Calculated properties

Q: What does DFT (PBE) give for BeZn2 [Amm2] (-1% biaxial strain in the (100) plane)?
A: The average DOS within approximately ±0.2 eV of the Fermi level is 0.192 states/eV per atom, the E_strained − E_unstrained is 1.541 meV/atom and the average in-plane stress (tensile positive) is -1.585 GPa.

Q: What does DFT (PBEsol) give for tetragonal MnFePt₆ [P4/mmm, No. 123] (+1% [110] uniaxial strain)?
A: The average DOS within approximately ±0.2 eV of the Fermi level is 0.825 states/eV per atom, the spin polarisation near the Fermi level is -5.93 %, the highest spin moment of any atom is 3.721 μ_B, the E_strained − E_unstrained is 1.223 meV/atom and the σ (uniaxial, tension positive) is 2.738 GPa.

Task: estimate the optB88-vdW result for TaWRu3Co3 [P4mm] (+1.5% biaxial strain in the (001) plane, other dimensions held).
Answer: average DOS within approximately ±0.2 eV of the Fermi level 0.932 states/eV per atom, E_strained − E_unstrained 11.74 meV/atom and average in-plane stress (tensile positive) 8.617 GPa

Task: estimate the DFT-LDA result for LaFeGe3 [I4mm].
Answer: average DOS within approximately ±0.2 eV of the Fermi level 0.479 states/eV per atom

Task: estimate the DFT (PBEsol) result for rhombohedral YNbCS [R3m, No. 160] (at the lattice parameters of ScNbCS).
Answer: average DOS within approximately ±0.2 eV of the Fermi level 0.278 states/eV per atom and average Fermi velocity 4.164 10⁵ m/s

Task: estimate the DFT (PBE) result for CoNi3O4 [Cmmm] (+2% uniaxial strain along [001]).
Answer: average DOS within approximately ±0.2 eV of the Fermi level 0.649 states/eV per atom, spin polarisation near the Fermi level -33.16 %, highest spin moment of any atom 2.455 μ_B, E_strained − E_unstrained 1.084 meV/atom and σ (uniaxial, tension positive) 2.344 GPa

Task: estimate the revPBE result for Zr6AgGa2 [P-62m] (on the lattice of Zr6CoGa2).
Answer: average DOS within approximately ±0.2 eV of the Fermi level 1.007 states/eV per atom

Q: What does DFT (PBE) give for B2 CoFe (+2% biaxial strain parallel to (001)) (remark: doubtful)?
A: The average DOS within approximately ±0.2 eV of the Fermi level is 0.716 states/eV per atom and the average Fermi velocity is 3.831 10⁵ m/s.

Q: What does revPBE give for HfZrNbN3 [I4mm] (+1.6% biaxial strain in the (001) plane)?
A: The average DOS within approximately ±0.2 eV of the Fermi level is 0.372 states/eV per atom.

Q: What does PBE+D3(BJ) give for trigonal ruthenium diselenide (RuSe₂) [P3̄m1, No. 164]?
A: The average DOS within approximately ±0.2 eV of the Fermi level is 1.232 states/eV per atom, the average Fermi velocity is 2.939 10⁵ m/s, the modulus of rigidity (Hill average) is 18.87 GPa, the Young's modulus (Voigt–Reuss–Hill average) is 51.96 GPa and the E − E_pyrite is 321.0 meV/atom.

Q: What does DFT (PBEsol) give for orthorhombic AlIn₃Sb₂Bi₂ [Fmm2, No. 42] (+1% [010] uniaxial strain)?
A: The average DOS within approximately ±0.2 eV of the Fermi level is 0.308 states/eV per atom.

Task: estimate the DFT (PBE) result for orthorhombic Ta₂AsP [Imm2, No. 44] (+0.5% biaxial strain parallel to (001)).
Answer: average DOS within approximately ±0.2 eV of the Fermi level 0.142 states/eV per atom, E_strained − E_unstrained 0.886 meV/atom and average in-plane stress (tensile positive) 1.751 GPa

Q: What does DFT (r2SCAN) give for TiVN2 [R-3m]?
A: The average DOS within approximately ±0.2 eV of the Fermi level is 0.537 states/eV per atom and the average Fermi velocity is 4.697 10⁵ m/s.

Task: estimate the SCAN result for TiTa [Cmmm].
Answer: average DOS within approximately ±0.2 eV of the Fermi level 1.647 states/eV per atom and average Fermi velocity 3.778 10⁵ m/s

Task: estimate the DFT (PBEsol) result for half-Heusler MgCuSb (+0.75% biaxial strain parallel to (001)).
Answer: average DOS within approximately ±0.2 eV of the Fermi level 0.147 states/eV per atom, E_strained − E_unstrained 0.839 meV/atom and average in-plane stress (tensile positive) 0.947 GPa

Task: estimate the DFT (PBE) result for trigonal SnMoS₃Se [P3m1, No. 156].
Answer: average DOS within approximately ±0.2 eV of the Fermi level 0.292 states/eV per atom

Task: estimate the WC result for a nanosheet of niobium(IV) selenide (NbSe₂).
Answer: average DOS within approximately ±0.2 eV of the Fermi level 0.934 states/eV per atom

Q: What does DFT (PBEsol) give for tetragonal Na₃Zr₃In₂C₂ [P4̄m2, No. 115]?
A: The average DOS within approximately ±0.2 eV of the Fermi level is 0.563 states/eV per atom.

Q: What does DFT (PBE) give for tetragonal tantalum disilicide (TaSi₂) [I4/mmm, No. 139]?
A: The average DOS within approximately ±0.2 eV of the Fermi level is 0.281 states/eV per atom and the average Fermi velocity is 7.590 10⁵ m/s.

Q: What does DFT (PBE) give for orthorhombic MoRe₃ [Pmm2, No. 25]?
A: The average DOS within approximately ±0.2 eV of the Fermi level is 1.072 states/eV per atom and the average Fermi velocity is 3.976 10⁵ m/s.

Q: What does DFT (PBEsol) give for TaNbC2 [P4/mmm]?
A: The average DOS within approximately ±0.2 eV of the Fermi level is 0.329 states/eV per atom and the average Fermi velocity is 8.654 10⁵ m/s.

Task: estimate the DFT (r2SCAN) result for a nanosheet of SnTiSSe₃.
Answer: average DOS within approximately ±0.2 eV of the Fermi level 0.181 states/eV per atom

Task: estimate the DFT (PBEsol) result for a nanosheet of HfVS₄ (uniaxially strained in-plane by +0.8%, normal to a shortest lattice vector).
Answer: average DOS within approximately ±0.2 eV of the Fermi level 0.461 states/eV per atom, spin polarisation near the Fermi level 79.80 %, highest spin moment of any atom 0.982 μ_B, E_strained − E_unstrained 0.417 meV/atom and 2D uniaxial stress σ (positive in tension) 0.586 N/m

Task: estimate the DFT-LDA result for antiperovskite Cr₃GaN (-1.5% [111] uniaxial strain).
Answer: average DOS within approximately ±0.2 eV of the Fermi level 0.942 states/eV per atom, E_strained − E_unstrained 1.899 meV/atom and σ (uniaxial, tension positive) -3.933 GPa